First-principles data

| Formula | Case | Theory | Remark | Ea (from the adsorbed state) [eV] | Transition-state energy relative to the separated reactants [eV] | Backward activation energy Ea,b [eV] | Overall activation barrier ΔE‡ (largest uphill difference between any state and a subsequent one) [eV] |
|---|---|---|---|---|---|---|---|
| amorphous SiO2 with a surface OH density of 4.1 nm⁻² | etch step (*O)2SiF2 + CF4(g) → (*O)SiF3 + *OCF3 (CF4 breaking the Si-O back bond; once the site has reacted with 1 HF), reacting Si: initial d(Si-F) = 1.57, 1.58 Å, d(Si-O) = 1.60, 1.61 Å, 1.61 Å bond broken, 1.45 nm² supercell | r2SCAN+rVV10 | this method missed its lab check on barriers; one patch of a glass that a learned potential made; one site of one small amorphous model; the surface is metastable, as it has a lower form | 2.90 | 2.55 | 2.98 | 2.90 |